Ag2CuSbSe4 (I-42m), (100) surface, 5.7 Å film
functional: HISS
remark: doubtful: it includes the strain energy of another functional's geometry
surface energy: 0.5 J/m²

Mo3Zn2N (P4132), (001) surface, 10.1 Å film
functional: PBEsol
surface energy: 2.7 J/m²